Computed values

According to r2SCAN on HSE06 geometries, a nearest-neighbor C_N–Sc_Al pair in AlN (charge 0, spin 1/2, about C3v symmetry, nucleus: N with 4 Al at 1.88 to 1.90 Å, 2.93 Å from the atom with the most spin, mean of 3 alike) has a ¹⁴N nuclear quadrupole coupling constant of -0.11 MHz and a site spin magnetisation (Voronoi-cell integration) of 0.047 electrons.
According to r2SCAN on HSE06 geometries, Ca on Ga's site next to In on Ga's site in wurtzite GaN (P63mc) (charge 0, spin 1/2, about C1 symmetry, nucleus: N with 4 Ga at 1.92 to 1.96 Å, 2.88 Å from the atom with the most spin) has a ¹⁴N nuclear quadrupole coupling constant of 0.27 MHz and a site spin magnetisation (Voronoi-cell integration) of 0.067 electrons.
At the r2SCAN on HSE06 geometries level, C on B's site next to interstitial H in h-BN (P63/mmc) (at the measured lattice, charge +1, spin 1/2, about C3v symmetry, nucleus: N with 3 B at 1.43 to 1.46 Å, 3.23 Å from the atom with the most spin, mean of 3 alike) (remark: this charge is never the stable one) shows a ¹⁴N nuclear quadrupole coupling constant of -0.13 MHz and a site spin magnetisation (Voronoi-cell integration) of 0.034 electrons.
At the DD-PBE0 on HSE06 geometries level, Co_Si in sinoite (Si2N2O) (charge 0, spin 5/2, about C1 symmetry, nucleus: N with 2 Si at 1.71 to 1.72 Å and 1 Co at 1.84 Å, 1.84 Å from the atom with the most spin) (remark: the sign means little, as η is near 1) shows a ¹⁴N nuclear quadrupole coupling constant of 0.28 MHz.